Simulation summary

Calculations on rhombohedral Zr2Ti3Ir (#166) with r2SCAN yield a states at the Fermi level of 1.07 per eV per atom.
With r2SCAN, we obtain for monoclinic Ba3PdZn3 (#12) a states at the Fermi level of 0.62 per eV per atom.
With r2SCAN, we obtain for tetragonal MgPd6Al (#123) a states at the Fermi level of 0.81 per eV per atom.
With r2SCAN, we obtain for tetragonal RuRhPt2 (#119) a states at the Fermi level of 1.05 per eV per atom.
With r2SCAN, we obtain for hexagonal ordered Zr0.5Ti0.5Sb0.5P0.5 (#186) a states at the Fermi level of 0.28 per eV per atom.
With r2SCAN, we obtain for hexagonal La3NiSn (#194) a states at the Fermi level of 1.21 per eV per atom.
Calculations on orthorhombic Ti4Mo3Rh (#47) with r2SCAN yield a states at the Fermi level of 1.16 per eV per atom.
With r2SCAN+rVV10, we obtain for orthorhombic SnTe3 (#63) a states at the Fermi level of 0.59 per eV per atom.
Calculations on tetragonal KAg2AmTe4 (#107) with r2SCAN+rVV10 yield a states at the Fermi level of 0.47 per eV per atom.
With r2SCAN, we obtain for orthorhombic Sr2Au2Al (#43) a states at the Fermi level of 0.67 per eV per atom.
Calculations on MgCu4Bi (F-43m) with r2SCAN yield a states at the Fermi level of 0.27 per eV per atom.
Calculations on Ca4CuAu (C2/c) with r2SCAN yield a states at the Fermi level of 0.69 per eV per atom.
Calculations on orthorhombic FeCo4Pt5 (#47) with r2SCAN yield a states at the Fermi level of 0.64 per eV per atom.
With r2SCAN, we obtain for orthorhombic TiMoSi (#62) a states at the Fermi level of 0.46 per eV per atom.
With r2SCAN, we obtain for orthorhombic LaPd6Au5 (#71) a states at the Fermi level of 0.24 per eV per atom.
With r2SCAN, we obtain for hexagonal Hf3Rh2CuAl3 (#189) a states at the Fermi level of 0.25 per eV per atom.